Crystal & Symmetry & Case & Functional & Remark & Result & experiment \\
\hline
K2Nb3SbO11 & C2/c, #15 & - & DFT-r2SCAN & - & G 99 GPa; elastic modulus (E) 250 GPa & - \\
Sc3MgPtP5 & R3m, #160 & - & r²SCAN+rVV10 & - & average volume per atom 18.1 Å³/atom & - \\
Eu3Cu2Se4 & P-1, #2 & - & DFT-r2SCAN & the magnetic order is undecided & maximum atomic magnetic moment μ_max 6.77 μB; saturation magnetization 1.04 T; abs(P(EF)) 97 %; energy of the lowest non-ferromagnetic order relative to the ferromagnetic state 1 meV per magnetic atom & - \\
NbNi3P3 & Cmcm, #63 & - & r²SCAN+rVV10 & - & ρ_calc 6.91 g/cc; energy relative to competing phases 163 meV atom⁻¹; cohesive energy Ec 5.14 eV atom⁻¹; DOS(EF) 0.41 per eV per atom & - \\
spinel cadmium selenochromite & - & - & DFT-HSE06 & - & calculated energy band gap 1.30 eV & optical gap = 1.35 eV (spinel, 190 K, optical absorption edge) \\
PdGa2Se4 & P21/c, #14 & - & r²SCAN+rVV10 & - & average volume per atom 24.6 Å³/atom & - \\
AlWO5 & P4/nmm, #129 & - & r²SCAN+rVV10 & - & ρ_calc 5.49 g/cc; energy relative to competing phases 227 meV atom⁻¹; cohesive energy Ec 6.08 eV atom⁻¹; DOS(EF) 0.28 per eV per atom & - \\
ZrWO2N2 & P21, #4 & (10-1) face & DFT-r2SCAN & perhaps lowered by a distortion & E_surf 1.45 J/m^2 & - \\